A Ta dopant on a W site in 2H-tungsten disulfide (2H polytype, at the measured lattice, charge -1) was studied in DFT-r2SCAN (remark: such values missed their lab check, which had only other elements), where its initial-state chemical shift of the S 2p binding energy with respect to the defect-free host, averaged over 6 atoms located 2.4 Å from the center of the defect equals -0.76 eV, its initial-state chemical shift of the W 4f binding energy with respect to the defect-free host, averaged over 6 atoms located 3.2 Å from the center of the defect equals -0.53 eV and its initial-state chemical shift of the S 2p binding energy with respect to the defect-free host, averaged over 3 atoms located 4.0 Å from the center of the defect equals -0.42 eV.